Within r²SCAN, the ilmenite-type zinc metatitanate(10$\bar{1}$1) surface (R$\bar{3}$, #148) (16.7-Å-thick slab) is found to have an ionization energy of 6.9 eV.
the La$_2$ZnPtO$_6$(010) surface (P2$_1$/c, #14) (8.6-Å-thick slab) was studied in vdW-DF, where its ionization energy equals 5.2 eV.
Within HSE06, a sheet of TaMo3ReS10 is found to have an ionization energy of 5.7 eV.
Within r²SCAN, a film with its surfaces parallel to the (10$\bar{1}$0) planes of barium monoxide (roughly 8 Å in thickness, outermost Ba sites occupied by Sr) is found to have an ionization energy of 3.4 eV.
Within PBEsol, the SrAuP(11$\bar{2}$0) surface (P$\bar{6}$m2, #187) (8.5-Å-thick slab) is found to have an ionization energy of 3.4 eV.
the 2H-YCuO$_2$(11$\bar{2}$0) surface (P6$_3$/mmc, #194) (3.5-Å-thick slab) was studied in r²SCAN, where its ionization energy equals 4.8 eV.
Within mBEEF, the SiSn(100) surface (Pnnm, #58) (12.0 Å thick hydrogen-passivated film) is found to have an ionization energy of 5.2 eV.
the CsClF$_6$(11$\bar{2}$0) surface (R$\bar{3}$m, #166) (14.3-Å-thick slab) was studied in HSEsol, where its ionization energy equals 8.6 eV.
A freestanding sheet of YBiO$_2$I$_2$ (P4mm, #99) (1 layer thick) was studied in rVV10 (remark: doubtful), where its ionization energy equals 6.3 eV.
Within r²SCAN, the RbAuS$_2$(100) surface (Cmcm, #63) (8.5-Å-thick slab) is found to have an ionization energy of 4.4 eV.
Within HSE06, the hexagonal YH$_3$O$_3$(0001) surface (3.5-Å-thick slab) is found to have an ionization energy of 7.1 eV.
Within PBEsol, the InAlBP$_3$(11$\bar{2}$0) surface (P3m1, #156) (7.4-Å-thick slab) is found to have an ionization energy of 5.3 eV.